Task: estimate the HSE06 result for Au2 K2 Mg1 Se4 Zn1 in C222, no. 21.
Answer: electron band mass 0.38 m₀

Q: What does r²SCAN give for AuIrO2 in P63/mmc?
A: The electron band mass is 0.61 m₀.

Q: What does r2SCAN+D3(BJ)-ATM give for RbScS2O8 in P-3m1 (remark: doubtful)?
A: The electron band mass is 1.30 m₀.

Q: What does GGA-PBEsol give for C2 Ge1 Mg3 N6 in C2/m, no. 12 (remark: doubtful: it relaxed to a cell whose proportions differ from the given one's by over 8%)?
A: The electron band mass is 0.68 m₀.

Task: estimate the r²SCAN result for SrPbSeO6 in P312.
Answer: electron band mass 0.42 m₀

Q: What does BEEF-vdW give for Li1 Na1 O2 in P6̄m2, no. 187?
A: The electron band mass is 0.68 m₀.

Q: What does WC give for MgCdSSe in P3m1 (at 3 GPa)?
A: The electron band mass is 0.16 m₀.

Task: estimate the SCAN+rVV10 result for KRbRuSe2Cl4 in I-4m2 (remark: doubtful: the gap is so narrow that the bands may be inverted).
Answer: electron band mass 0.63 m₀

Task: estimate the GGA-PBEsol result for Ca1 Mo2 O8 Zn1 in I4̄, no. 82.
Answer: electron band mass 1.17 m₀

Q: What does r²SCAN give for CaZnO2 in R-3m?
A: The electron band mass is 0.55 m₀.

Task: estimate the WC result for B1 Ba1 S4 Y1 in C2/m, no. 12.
Answer: electron band mass 0.62 m₀

Q: What does WC give for Au1 La2 Li1 O2 Te2 in P4̄m2, no. 115 (remark: doubtful)?
A: The electron band mass is 0.23 m₀.

Task: estimate the r2SCAN+D3(BJ) result for Bi2 Na3 Sb1 Te6 in C2/m, no. 12.
Answer: electron band mass 0.16 m₀

Task: estimate the GGA-PBEsol result for Pb2 Rb2 Se4 Sr1 in C2/m, no. 12.
Answer: electron band mass 0.30 m₀

Q: What does GLLB-SC give for Mg1 Se3 Sr2 in P3̄m1, no. 164?
A: The electron band mass is 0.43 m₀.

Q: What does r²SCAN give for SiGe3S4Se4 in P1?
A: The electron band mass is 1.02 m₀.

Q: What does r²SCAN give for As1 Ba2 K1 O5 in Immm, no. 71?
A: The electron band mass is 0.53 m₀.

Q: What does rSCAN give for Br3 Cs1 K2 in P3̄m1, no. 164?
A: The electron band mass is 0.38 m₀.

Q: What does GGA-PBEsol give for Ga1 S1 Sb1 Se3 in P1, no. 1?
A: The electron band mass is 0.52 m₀.

Q: What does mBEEF give for As1 Cs8 I2 P1 in C2/m, no. 12 (remark: doubtful: the gap is so narrow that the bands may be inverted)?
A: The electron band mass is 0.29 m₀.

Q: What does r²SCAN give for ZnZrO3 in Pnma?
A: The electron band mass is 0.44 m₀.

Task: estimate the GGA-PBEsol result for F6 Pb1 Rb2 Zn1 in Fm3̄m, no. 225.
Answer: electron band mass 0.70 m₀

Task: estimate the r2SCAN+D3(BJ)-ATM result for Al2 Sr1 Te4 in Cccm, no. 66.
Answer: electron band mass 0.31 m₀

Q: What does mTASK give for C6 N6 O3 in P6₃/m, no. 176?
A: The electron band mass is 2.84 m₀.

Task: estimate the WC result for As1 H1 Hg1 Sr1 in P3m1, no. 156.
Answer: electron band mass 0.51 m₀

Q: What does HSE06 give for S1 Se1 Te2 Zn4 in Amm2, no. 38?
A: The electron band mass is 0.16 m₀.

Q: What does HISS+SOC give for As3 Cd2 P1 Si2 in C2, no. 5?
A: The electron band mass is 0.31 m₀.

Task: estimate the GGA-PBEsol result for Pb2ZnS3 in Cmcm.
Answer: electron band mass 0.57 m₀

Task: estimate the r²SCAN result for As1 Ga5 P3 Sb1 in R3m, no. 160 (remark: doubtful: the gap is so narrow that the bands may be inverted).
Answer: electron band mass 0.17 m₀

Q: What does r2SCAN+D3(BJ) give for Bi1 P1 Sb2 Se4 Te2 in Cm, no. 8?
A: The electron band mass is 0.27 m₀.

Task: estimate the GLLB-SC result for Ga4 S5 Se3 in P1, no. 1.
Answer: electron band mass 0.32 m₀

Task: estimate the r2SCAN+D3(BJ) result for YNbO4 in Cmmm.
Answer: electron band mass 0.89 m₀